Calculated properties

HBr-covered AlN(10$\bar{1}$0) (3.2 HBr/nm², initially bare), 0.93 nm² supercell by r2SCAN+rVV10 (remark: from a provisional projection) → mean ICOHP of the intact back bonds to N before the modification (surface Al bonded to 1 Br of the added atoms) -6.41 eV, mean ICOHP of the intact back bonds to N after the modification (surface Al bonded to 1 Br of the added atoms) -5.53 eV
initially bare TiN(100), after replacing 2.8 N per nm² by 2 O each, 0.71 nm² cell by r2SCAN+rVV10 (remark: a rebuilt layer, which a real surface needn't reach; from a provisional projection) → mean ICOHP of the intact back bonds to N before the modification (surface Ti bonded to 1 O of the added atoms) -3.38 eV, mean ICOHP of the intact back bonds to N after the modification (surface Ti bonded to 1 O of the added atoms) -3.57 eV
originally pristine β-phase Si$_3$N$_4$(10$\bar{1}$0) surface that has adsorbed 0.8 HCl per square nanometer, 1.32 nm² supercell by r2SCAN+rVV10 (remark: a rebuilt layer, which a real surface needn't reach; from a provisional projection) → mean ICOHP of the intact back bonds to N before the modification (surface Si bonded to 1 Cl of the added atoms) -9.75 eV, mean ICOHP of the intact back bonds to N after the modification (surface Si bonded to 1 Cl of the added atoms) -8.10 eV
initially clean cubic TaN(100) after adsorption of 15.6 Cl atoms per nm², 0.77 nm² supercell by r2SCAN+rVV10 (remark: a rebuilt layer, which a real surface needn't reach; from a provisional projection; r2SCAN+rVV10's magnetism here may be an artefact; the slab may be too thin; the starting surface has a lower form) → mean ICOHP of the intact back bonds to N before the modification (surface Ta bonded to 1 Cl of the added atoms) -3.91 eV, mean ICOHP of the intact back bonds to N after the modification (surface Ta bonded to 1 Cl of the added atoms) -3.97 eV
HCl-covered GaN(10$\bar{1}$0) (9.1 HCl/nm², initially bare), 0.99 nm² supercell by r2SCAN+rVV10 (remark: a rebuilt layer, which a real surface needn't reach; from a provisional projection) → mean ICOHP of the intact back bonds to N before the modification (surface Ga bonded to 1 Cl of the added atoms) -6.69 eV, mean ICOHP of the intact back bonds to N after the modification (surface Ga bonded to 1 Cl of the added atoms) -5.49 eV